compound & symmetry & functional & mean distance between the K site and its first-shell neighbors [Å] \\
\hline
GaK$_{6}$BAs$_{4}$ & #5 & HSE06 & 3.617 \\
SnHgK$_{2}$S$_{4}$ & #5 & r2SCAN & 3.378 \\
Ag$_{5}$K$_{7}$Sb$_{4}$O$_{16}$ & #3 & r2SCAN & 2.682 \\